{"compound": "gaseous Ni(CO)3(py)", "system": "name: tricarbonyl(pyridine)nickel", "method": "ωB97X-D3(BJ)", "Ni partial atomic charge (Hirshfeld) [e]": -0.08, "Hirshfeld charge on each CO ligand [e]": -0.04, "Hirshfeld charge on the pyridine ligand [e]": 0.21}
{"compound": "hydrogen-containing amorphous carbon (36 at.% H, cell formula C₉₆H₅₄)", "system": "one HF molecule, bottleneck of one supercell, 21-atom C ring, centered 1.37 Å from the nearest atom of the pristine host, shortest guest–host distance 1.56 Å for H···H", "method": "transition-state theory on r²SCAN+rVV10", "remark": "not checked against measurements; the glass is a bond-switching model; may hold only below about 10^2 Pa; uncertain by an order of magnitude or more; a real film may be far more permeable", "log10 permeability coefficient (mol m⁻¹ s⁻¹ Pa⁻¹) for that cell at 25 °C, dilute gas": -24.5}
{"compound": "clean (110) surface of tungsten", "system": "butylsilane adsorbed, supercell area 1.13 nm², p_gas = 10 Pa", "method": "transition-state theory on r²SCAN+rVV10", "log10(θ) at adsorption-desorption equilibrium for the intact molecule, 250 °C, reactions ignored": 0.0}
{"compound": "indium gallium zinc oxide", "space_group": "R3m", "system": "Rh_In center, under the most favourable growth conditions for the dopant, Δμ_Rh = -0.73 eV and Δμ_In = -2.98 eV relative to the elemental phases", "method": "r²SCAN with HSE06 band edges", "remark": "not checked against measurements", "charge-state +2 formation energy (E_F at the VB maximum) [eV]": -1.66, "charge-state +1 formation energy (E_F at the VB maximum) [eV]": -1.11, "charge-state 0 formation energy (E_F at the VB maximum) [eV]": 0.25, "defect formation energy at mid-gap [eV]": 0.25}
{"compound": "amorphous oxide with a metal composition of In:Ga:Zn = 2:3:1", "system": "Ga atom (bonded to 4 O; 3.53 Å from the defect) at an O vacancy holding one H (charge +1; as H on metal; the missing O was bonded to 1 In and 2 Ga; nearest metals Ga at 2.0 Å, In at 2.0 Å, Ga at 2.4 Å, Ga at 3.5 Å and Zn at 3.5 Å)", "method": "HSE06 on r²SCAN geometries", "remark": "such values missed their lab check; a learned potential made the glass", "⁷¹Ga C_Q [MHz]": 9.7}
{"compound": "reaction Al(NH₃)(g) + e⁻ → Al⁻(g) + NH₃(g)", "method": "B2GP-PLYP-D3(BJ)//ωB97X-D3(BJ)", "remark": "not checked against measurements; a structure keeps a stray imaginary mode", "thermodynamic threshold (T = 0 K) [eV]": 0.17}
{"compound": "polar orthorhombic (Pca21) ZrO2 with Tm on 18.8% of the cation sites and compensating vacancies on 4.69% of the O sites", "system": "stress-free, one quasi-random Zr26Tm6O61 cell", "method": "DFT-PBEsol", "remark": "not checked against measurements; the polar phase is strongly distorted", "cell parameter a [Å]": 5.221, "lattice constant b [Å]": 5.115, "unit-cell dimension along the c axis [Å]": 5.131}
{"compound": "reaction Ta(N(CH3)2)5(NH)* → Ta(N(CH3)2)4(NH)* + N(CH3)2* on N-terminated ε-TaN(10-11)", "method": "optB88-vdW//rev-vdW-DF2", "remark": "this method puts whole depositions too far uphill", "reaction energy for separately adsorbed reactants and products [eV]": -2.71}
{"compound": "the gas-phase dissociation Me-amd⁻ → CH3NCNCH3 + CH3⁻", "system": "parent molecule: the neutral radical of the N,N'-dimethylacetamidinato ligand", "method": "ωB97M-V//ωB97X-D3(BJ)", "remark": "not checked against measurements", "energy of dissociation at 0 K [eV]": 2.79}
{"compound": "the reaction C6H6* + O* → cyclo[CCHCHCHCHCH]* + OH* on Mo(110)", "method": "rev-vdW-DF2", "remark": "not checked against measurements", "reaction energy for separately adsorbed reactants and products [eV]": 1.23}
{"compound": "gaseous RuCl4", "method": "ωB97M-V//ωB97X-D3(BJ)", "remark": "a ground state's spin is unsure", "energy of the quintet relative to the singlet [kJ/mol]": 25.2, "singlet–triplet energy difference (triplet minus singlet) [kJ/mol]": 33.0}
{"compound": "amorphous oxide with a metal composition of In:Ga:Zn = 3:1:2", "system": "O atom (neighbours In at 2.16 Å (which has 5 O), In at 2.16 Å (5 O), Ga at 2.17 Å (5 O), In at 2.24 Å (6 O)), quenched sample no. 4, free of defects, convolved with a 1 eV broadening function, energies calibrated on the observed peak of ZnO", "method": "LAK with a full core hole on r²SCAN geometries", "remark": "such values missed their lab check; a learned potential made the glass", "rising-edge energy at 0.25 Mb in the O K-edge absorption spectrum [eV]": 530.94, "E_centroid (O K-edge XAS, 528–548 eV) [eV]": 538.55, "O K-edge XANES peak energy (peak 1 of 3) [eV]": 533.0, "O K-edge XAS peak position (peak 2 of 3) [eV]": 535.8, "energy of the 3rd of 3 peaks in the O K-edge XAS spectrum [eV]": 539.3}
{"compound": "gas-phase reaction RuCp2 + Si(OH)(NH2)3 → Ru(OSi(NH2)3)Cp + CpH", "system": "second reactant: a molecular model of a silanol on nitride; surface modeled: silicon nitride", "method": "ωB97M-V//ωB97X-D3(BJ)", "remark": "another of the model's groups binds in the highest saddle, which may lie too low", "Eckart tunnelling factor κ at 100 °C for the highest TS": 1, "Eckart tunnelling factor κ at 200 °C for the highest TS": 1, "Eckart tunnelling factor κ at 300 °C for the highest TS": 1, "Eckart tunnelling factor κ at 400 °C for the highest TS": 1}
{"compound": "polar tetragonal (P4mm) BaTiO₃(001) slab between the (001) faces of two short-circuited platinum electrodes", "system": "25 cation planes thick, ending in TiO2, fcc Pt strained to fit the film, abrupt single-domain model, planes counted from the interface that the polarization points away from", "method": "r²SCAN+rVV10", "remark": "not checked against measurements", "layer-resolved out-of-plane cation–anion polar shift (cation layer 19) [Å]": 0.12, "layer-resolved out-of-plane cation–anion polar shift (cation layer 20) [Å]": 0.10, "layer-resolved out-of-plane cation–anion polar shift (cation layer 21) [Å]": 0.11, "layer-resolved out-of-plane cation–anion polar shift (cation layer 22) [Å]": 0.09, "layer-resolved out-of-plane cation–anion polar shift (cation layer 23) [Å]": 0.10, "layer-resolved out-of-plane cation–anion polar shift (cation layer 24) [Å]": 0.06}
{"compound": "gaseous RuCpMe(CO)⁺", "system": "doublet, cation of: carbonyl(cyclopentadienyl)(methyl)ruthenium", "method": "ωB97X-D3(BJ)", "distance from the Ru centre to the nearest ligand C atom [Å]": 1.928, "largest Ru–C separation between centre and ligand [Å]": 2.290, "θ_C-Ru-C [degrees]": 84, "smallest angle between the Ru–C and Ru–Cp vectors [degrees]": 121, "maximum C–Ru–Cp_cent angle [degrees]": 127}
{"compound": "the aqueous conversion of [RuO2F(OH)(H2O)] (trigonal bipyramidal, triplet) to [RuO2F(OH)(H2O)] (trigonal bipyramidal, singlet)", "method": "PBE0-D3(BJ)/SMD//B3LYP-D4 with no outer waters", "remark": "not checked against measurements", "ΔG° at 25 °C [kJ/mol]": 11.0}
{"compound": "Zn(C₂H₅)₂* fragmentation step giving Zn(C₂H₅)* + C₂H₅* on an Rh(111) slab", "method": "rev-vdW-DF2", "remark": "this method missed its lab check; it probably has a faster way to split; no saddle, as the path falls straight to the products; a reactant or product has no intact minimum", "energy of the highest point on the proposed path relative to the gas-phase reactant [eV]": -1.42}
{"compound": "Sn substituting for Al at the Σ5 (310)[001] symmetric tilt grain boundary in RuAl with the CsCl structure", "system": "solute replacing Al at 2.0 Å from the GB plane, coverage of 1 atom per 0.84 nm²", "method": "DFT-r2SCAN", "remark": "not checked against measurements", "segregation energy relative to a substitutional site in bulk RuAl (negative = favorable segregation) [eV]": -0.05}
{"compound": "amorphous oxide with a metal composition of In:Ga:Zn = 1:4:1", "system": "H atom (of a hydroxyl; nearest O at 0.969 and 2.13 Å; its O has Ga at 1.86 Å (which has 4 O), Zn at 2.02 Å (5 O)) at interstitial H (charge +1; as a hydroxyl; nearest metals Ga at 2.3 Å, Zn at 2.5 Å, Ga at 2.5 Å, Ga at 2.5 Å and Zn at 2.8 Å)", "method": "HSE06 on r²SCAN geometries", "remark": "such values missed their lab check, which had only other elements; a learned potential made the glass", "²H C_Q [MHz]": 0.287, "η (EFG)": 0.06}
{"compound": "sapphire (alumina)", "system": "Auᵢ center, total magnetization (μB): 0 for q = +3, 1 for q = +2, metastable minimum for q = +2", "method": "DFT-HSE06", "remark": "the same atoms are lower as another defect", "mass-weighted lattice relaxation ΔQ between the +3 and +2 charge states [amu^½ Å]": 2.16, "maximum displacement of any atom between the q = +3 and q = +2 geometries [Å]": 0.19}
{"compound": "FeB-type titanium monosilicide", "method": "RPBE//rev-vdW-DF2", "remark": "not checked against measurements", "Gibbs free energy of formation at 200 °C (harmonic approximation) [eV/atom]": -0.719, "Gibbs free energy of formation at 300 °C (harmonic approximation) [eV/atom]": -0.714, "Gibbs free energy of formation at 400 °C (harmonic approximation) [eV/atom]": -0.709}
{"compound": "a-Al₂O₃ between two Mo(110) contacts (6.2 extra O/nm²)", "system": "Mo atom (bonded to 11 Mo at 2.52 to 3.18 Å; bonded to the added Mo; in the electrode's outer plane) at Mo on Al's site (1.9 Å into the amorphous Al2O3 from the electrode's outer plane) in a stack", "method": "LAK ΔSCF on r²SCAN geometries", "remark": "atoms' shifts narrowly missed their lab check; one small model of the interface; the stack has a lower, rebuilt form; includes a wider rearrangement of the stack", "molybdenum 3d5/2 photoelectron binding energy E_b below the Fermi level, calibrated to one experimental reference line [eV]": 227.79, "Mo 3d core-electron binding energy (CEBE) minus its mean inside the electrode without the defect [eV]": -0.33}
{"compound": "ion-pair production in the gas phase (e + C₂H₅I → CH₃CHI⁺ + H⁻ + e)", "system": "parent molecule: iodoethane", "method": "r²SCAN-D4//ωB97X-D3(BJ)", "remark": "not checked against measurements", "thermodynamic threshold (T = 0 K) [eV]": 10.96}
{"compound": "(010) 180° domain wall in orthorhombic Pca21 ZrO₂", "system": "with the tetragonal pattern reversed and the polar layers shifted by half a cell, strained across the polar axis by +1.5% along a and 0% along b", "method": "LDA on r²SCAN+rVV10 geometries", "remark": "not checked against measurements", "areal energy density of the domain wall [mJ/m²]": 272.9, "coherent domain-wall motion barrier per step, with O kept in its cation tetrahedron [mJ/m²]": 504.6}
{"compound": "initially clean TiN(100) after adsorption of 11.2 H atoms per nm²", "system": "reaction 1/2 H2(g) → H(surface), periodic surface cell, 0.71 nm² in area", "method": "rev-vdW-DF2//r²SCAN+rVV10", "remark": "not checked against measurements; a rebuilt layer, which a real surface needn't reach", "mean ΔE_rxn from zero up to this coverage [eV]": 0.08, "coverage-averaged reaction energy, 8.4 nm⁻² → this coverage [eV]": 0.14}
{"compound": "amorphous In-Ga-Zn oxide (In:Ga:Zn = 2:1:1)", "system": "O atom (bonded to 2 In and 1 Ga at 1.85 to 2.24 Å), defect-free, quenched sample 6", "method": "HSE06 on r²SCAN geometries", "remark": "such values missed their lab check; a learned potential made the glass", "¹⁷O QCC (C_Q) [MHz]": 3.98}
{"compound": "the reaction AlI2* → AlI* + I* on Cu(111)", "method": "RPBE//rev-vdW-DF2", "remark": "the saddle has no imaginary mode on a rigid slab", "energy barrier for the surface reaction from the adsorbed initial state [eV]": 0.00}
{"compound": "Br atom elimination upon electron attachment to isolated NBr₃ yielding NBr₂⁻ as fragments held weakly together", "method": "CCSD(T)//ωB97X-D3(BJ)", "remark": "not checked against measurements", "thermodynamic threshold (T = 0 K) [eV]": -1.13}
{"compound": "H-terminated Si₀.₅Ge₀.₅(100)-(2×1) (one H per dimer atom)", "system": "C atom (in C2H5; bonded to 3 H and C) of reacted AlEt3 (split into C4H10Al (on Ge) and C2H5 (on Si)), surface coverage 0.82 nm⁻²", "method": "PBEsol ΔSCF on r²SCAN+rVV10 geometries", "remark": "its lab check passed, but had no case like this; one random arrangement of the alloy; other products may be lower", "C 1s XPS peak position on a binding-energy scale zeroed at the adsorbate-free surface's vacuum level and calibrated with one measured line [eV]": 289.91}
{"compound": "gas-phase dissociation 4-FC6H4NH2 → C6H5FN (SMILES [NH]c1ccc(F)cc1) + H", "system": "parent molecule: 4-fluoroaniline", "method": "r²SCAN-D4//ωB97X-D3(BJ)", "remark": "not checked against measurements", "bond dissociation energy at 0 K [eV]": 3.64}
{"compound": "MoO2 adsorbed on Si-terminated Mo3Si(110)", "method": "detailed balance with unit sticking on RPBE//rev-vdW-DF2", "remark": "the same calculation in rev-vdW-DF2 missed its lab check on binding energies", "log10 k_des (s⁻¹) at 200 °C": -30.3, "log10 k_des (s⁻¹) at 300 °C": -21.8, "log10 k_des (s⁻¹) at 400 °C": -15.8}
{"compound": "the aqueous oxidation of the Si-H bond of Si(SiH3)3-H (a cluster model of silicon) by H2O2 with HCl", "system": "3 further explicit waters, etchant at 1 mol/L, its parts already together, one-step oxidation", "method": "r²SCAN-D4/SMD//B3LYP-D4", "remark": "this method missed its lab check; the change with temperature is unreliable", "per-bond log10 TST rate (rate in s⁻¹) for 1 M preassociated etchant at T = 80 °C": -1.1}